First-principles data

With DFT-r2SCAN, we obtain for NaC2N3 (P21/c) a formation energy relative to the convex hull of 37 meV per atom, an atomization energy per atom of 5.32 eV atom⁻¹ and a mass density of 1.98 g cm⁻³.
With DFT-r2SCAN, we obtain for MgPtIn4 (I4/mcm) a rigidity modulus of 28.7 GPa, a Young's modulus of elasticity of 76.0 GPa, a Poisson's ratio σ of 0.32, a mass density of 8.50 g cm⁻³, a hydrostatic bulk modulus of 71.8 GPa and a universal elastic anisotropy index of 0.39.
Calculations on Li4UF8 (Pnma) with r²SCAN+U yield a shortest Li–F distance of 1.92 Å and a shortest U–F distance of 2.19 Å.
With r²SCAN+rVV10, we obtain for Eu5In2Sb6 (Pbam) a density of states at the Fermi level of 0.24 per eV per atom.
Calculations on the Mössbauer signal from 119Sn nuclei in Sr2Ni4InSn3 (P-4m2) with DFT-r2SCAN yield an average isomer shift relative to CaSnO3 or SnO2 of 1.78 mm/s.
Calculations on Sc3TiRh4 (P4/mmm) with DFT-r2SCAN yield an unscreened Drude ħω_p of 3.92 eV, a minimum principal-axis bare plasma energy ħω_p,min of 3.60 eV, a position of the lowest plasmon resonance of 10.85 eV, a −ε′/ε″ (633 nm) of 0.18, a solar-weighted absorptance of an optically thick sample of 44 % and a daylight transmission at 10 nm thickness of 39 %.
Calculations on CoRuO4 (P21/c) with r²SCAN+U yield an electron effective mass at 11° from the a axis of 3.4 m_0, an electron effective mass along [010] of 7.2 m_0 and an electron effective mass along a direction 11° from the reciprocal axis c* of 11 m_0.
With DFT-r2SCAN, we obtain for La5Pd2Al3 (Cmcm) a density of states at the Fermi level of 0.76 per eV per atom.